## ZnV3O8 in P1, (1-10) surface, ending in O over O and V and, on the other side, ending in O over O and Zn
r2SCAN results
averaged surface energy E_surf: 0.45 J m-2
tensile surface stress averaged over both faces and all in-plane directions: 1.2 N/m